DFT results

[DD-PBE0 on HSE06 geometries] monoclinic ZrO2 (space group P21/c), Nb_Zr-Hf_Zr, charge -1, spin 1, about C1 symmetry, nucleus: Zr with 7 O at 2.07 to 2.26 Å, 3.43 Å from the atom with the most spin (remark: hardly checked against measurements for such a metal; the isotropic part is numerically unsure by about 3 MHz; the isotropic part lacks core polarization): ⁹¹Zr isotropic hyperfine coupling constant = -3.36 MHz
[PBEsol on HSE06 geometries] ordered Hf0.5Zr0.5O2 (space group Pc), W_Hf-Ga_Hf, polar orthorhombic phase, Hf and Zr in alternate (001) planes, charge -1, spin 1, about C1 symmetry, nucleus: Zr with 7 O at 2.08 to 2.29 Å, 3.38 Å from the atom with the most spin (remark: hardly checked against measurements for such a metal; the isotropic part is numerically unsure by about 3 MHz; the isotropic part lacks core polarization): ⁹¹Zr isotropic hyperfine coupling constant = -6.54 MHz
[PBEsol on HSE06 geometries] ZrSiO4 (space group I41/amd), N_O defect, charge +2, spin 1/2, about C1 symmetry, nucleus: Zr with 7 O at 2.02 to 2.45 Å and 1 N at 2.21 Å, 2.21 Å from the atom with the most spin (remark: a lower, rearranged state exists; the isotropic part is numerically unsure by about 3 MHz; the isotropic part lacks core polarization): ⁹¹Zr isotropic hyperfine coupling constant = 5.22 MHz